Calculated properties

Q: What does r2SCAN+rVV10 give for tetragonal CuZn2InSe4 (space group I-4)?
A: The K_0 is 66 GPa.

Task: estimate the DFT-r2SCAN result for orthorhombic CaRhAu (space group Imma).
Answer: K_0 116 GPa